First-principles data

compound & space group & case & theory & remark & result \\
\hline
the aqueous cleavage of the Ge-O bond of GeF3-OSiH3 (a cluster model of SiGe's oxide) by H3PO4 & - & 3 further explicit waters, etchant at 1 mol/L, associative path & B3LYP-D4/C-PCM & this method missed its lab check & ΔG at 25 °C from the lower to the upper of the two points defining the ωB97M-V barrier 46.2 kJ mol⁻¹ \\
bare NiSi(010), in the setting Pnma, whose b is the shortest axis & - & surface Ni atom (bonded to 4 Si, and to Si of the adsorbate; level with the adsorbate-free surface's top heavy atom) beside reacted Si2Cl6 (split into Cl4Si2 (on Ni and Si) and 2 × Cl (on Si)), coverage 0.89 per nm² & RPBE ΔSCF on r²SCAN+rVV10 geometries & its lab check passed, but had no case like this; the thin slab distorts; the surface is metastable, as it has a lower form; its calibration, in a metal, may not carry over; other products may be lower & Ni 2p3/2 core-level binding energy relative to E_F (calibrated against one experimental peak) 853.66 eV \\
reaction CoCp2(g) + 13/4 Al(C2H5)3(g) → CoAl(s) + 9/4 Al(C2H5)2Cp(g) + 11/8 C2H4(g) + 13/4 C2H6(g) & - & - & rev-vdW-DF2 & this method missed its lab check, putting depositions too far uphill & electronic reaction energy ΔE_r -2.95 eV; reaction free energy ΔG(T = 200 °C, p_i = 1 bar for each gas) -4.23 eV; reaction free energy ΔG(T = 300 °C, p_i = 1 bar for each gas) -4.49 eV; reaction free energy ΔG(T = 400 °C, p_i = 1 bar for each gas) -4.75 eV \\
gas-phase dissociative ionization e⁻ + HfCp2(OMe)2 → HfCp2(OMe) + OCH3⁺ (rearranged) + 2 e⁻ & - & - & B2GP-PLYP-D3(BJ)//ωB97X-D3(BJ) & not checked against measurements & thermochemical threshold at 0 K 11.58 eV \\
Al5Mo & R-3c & antisite disorder, long-range order parameter -0.01, where 1 is ordered and 0 random & LDA on PBEsol geometries & a cell changed shape, which a film might not allow & N(E_F) 0.49 states/(eV atom); excess energy per atom over the defect-free crystal 0.158 eV/atom \\
AlN(0001) with 75% of the surface Al atoms bearing NH₂ and 25% bearing NH₃ & - & reaction Ru(dmbd)(CO)3 → Ru(dmbd)(CO)2* + CO (Ru(dmbd)(CO)3 = tricarbonyl(2,3-dimethylbutadiene)ruthenium), 1.00 nm² cell & r²SCAN+rVV10 & the polar slab has an unscreened field; the saddle may be that of another motion & atoms-in-molecules (AIM) charge of the reacting N atom at the transition state -1.51 e; atoms-in-molecules (AIM) charge of the reacting Ru atom at the transition state 0.76 e; atoms-in-molecules (AIM) charge of the reacting C atom at the transition state 1.17 e \\
isolated slab with 6 metal-atom layers built from bulk P21/c HfO₂ in the (110) orientation & - & bare & r²SCAN+rVV10 & the same calculation in HSE06 missed its lab check; the k-mesh can miss a band edge & ionization energy from the bulk VBM averaged over both surfaces 6.17 eV \\
gas-phase reaction YCp2(nPr) → YCp2 + nPr & - & - & r²SCAN-D4//PBE0-D3(BJ) & not checked against measurements & bond-breaking enthalpy at 298 K 264.1 kJ mol⁻¹ \\
cyclic adsorbate cyclo[CCCCHCHCH] on an Ir(211) slab & - & - & rev-vdW-DF2 & - & total net Bader charge summed over the adsorbate atoms -0.46 e; adsorbate-induced work function change, one adsorbate per 1.09 nm² -0.66 eV; largest harmonic frequency of the adsorbed species 3094 1/cm \\
O vacancy filled by one H in amorphous In-Ga-Zn oxide, In:Ga:Zn atomic ratio 1:1:2 & - & Fermi level at the conduction band minimum, against ½O2 and ½H2 & DD-PBE0 & a learned potential made the glass; not checked against measurements & standard deviation of the formation energy over sites, charge state +1 0.37 eV \\
the gas-phase ion-pair formation e⁻ + GaCl2I → GaCl2⁺ + I⁻ + e⁻ & - & - & ωB97M-V//ωB97X-D3(BJ) & not checked against measurements & thermochemical threshold at 0 K 8.01 eV \\
GaAs (F-43m) with a substitutional aluminum concentration of 1.4×10²¹ cm⁻³ (6.25% of the gallium sublattice) & - & periodic array of neutral dopants, at the undoped r2SCAN lattice, no spin-orbit coupling & TASK on r²SCAN geometries & not checked against measurements & dopant scattering strength for electrons 0.41 eV from the band edge at scattering vector 1.11 Å⁻¹, as rms matrix element times cell volume 45 eV Å³ \\
ScRhGe & P-62m & r2SCAN structure & HSE06 + Boltzmann transport with a constant mean free path & the same calculation in r2SCAN missed its lab check; the mean Hall coefficient's sign depends on the scattering that is assumed; so anisotropic that a polycrystal's value can lie far from the mean & single-band carrier concentration at 295 K from the absolute value of the mean R_H 0.452 ×10²² cm⁻³; Hall mobility μ_H at 295 K per nanometer of mean free path 7.29 cm² V⁻¹ s⁻¹ \\
oxidative attack of aqueous H₂SO₅ on the Si–C bond of the Si(OH)₃-CH₃ cluster used to model a low-κ organosilicate & - & 3 further explicit waters, etchant at 1 mol/L, its parts already together, multistep oxidation & ωB97M-V/SMD//B3LYP-D4 & this method missed its lab check; probably too high, as this functional overestimates saddles with a long O-O bond & electronic energy of the second transition state relative to the separated reactants (C-O forms, Si-C breaks, O-O breaks and 2 H transfers) 96.9 kJ/mol \\
gaseous NbF4(NCO) & - & name: tetrafluoro(isocyanato)niobium & ωB97X-D3(BJ) & - & Hirshfeld charge on Nb 1.14 e; lowest F Hirshfeld atomic charge -0.26 e; highest net charge on an individual fluorine atom from Hirshfeld population analysis -0.23 e; Hirshfeld charge on the isocyanato ligand -0.17 e \\
amorphous oxide with a metal composition of In:Ga:Zn = 1:3:2 & - & O atom (neighbours Ga at 1.85 Å (which has 3 O), Ga at 1.87 Å (4 O), In at 2.13 Å (5 O); 3.13 Å from the defect) at an O vacancy holding one H (charge 0; as H on metal; the missing O was bonded to 2 Ga and 1 Zn; nearest metals Ga at 1.7 Å, Ga at 1.8 Å, Zn at 2.0 Å, Ga at 3.5 Å and Zn at 3.6 Å) & LAK on r²SCAN geometries & a learned potential made the glass; this form is never the stable one in HSE06 & s-orbital spin population in the atom's PAW sphere 0.006 electrons; atomic p spin population (PAW sphere) 0.058 electrons \\